First-principles data

With SOGGA, we obtain for Na2CN2 (100) (C2/m, No. 12) (7.1 Å film) an ionization potential (IP) of 3.87 eV. Calculations on Cd2Cs2SPo2 (C2/m, No. 12) with HSE06 hybrid DFT yield a theoretical max. energy gap near E_F of 1.833 eV and a theoretical E_gap (HOMO-LUMO) of 1.833 eV. With GGA-PBEsol, we obtain for Al substituting for Co in Y2CoAg (P4/mmm) (1 in 8) a substitution energy of -0.49 eV. With GGA-PBEsol, we obtain for neutral S on the Te site (next to 2 Nb and 1 W) in a sheet of WNbS2Te2 (36-atom cell) (remark: doubtful) a WF of 4.97 eV. With r2SCAN meta-GGA, we obtain for a Be-on-Bi substitution in Bi2Si3O9 (P63/m, No. 176) (1 in 4) (remark: doubtful: it includes the strain energy of another functional's geometry) a substitution energy of 0.28 eV. With GGA-PBEsol, we obtain for a Mn-on-Ti substitution in Ti4As3 (I-43d, No. 220) (1 in 16) a N(E) within ~0.4 eV of E_F of 0.769 states/eV per atom, a spin polarization around the Fermi energy of -1.19 %, a net μ_spin per cell of 3.266 Bohr magnetons and a maximum spin magnetic moment on a single atom of 2.866 Bohr magnetons. With TM, we obtain for B4NP2As (010) (Cm, No. 8) (6.1 Å film) a theoretical VBM–CBM gap of 1.22 eV. Calculations on SnGaPt4 (101) (P4/mmm, No. 123) (6.8 Å film) with GGA-PBEsol yield a surface energy per unit area of 0.94 J/m^2.